Computed values

We ran r²SCAN on HfTa2Al2(101) in #127 (10.8 Å thick film) and found that its average nearest-neighbor distance is 2.668 angstrom, its slab thickness between the outermost nuclei is 9.613 angstrom and its closest atom–atom distance is 2.537 angstrom.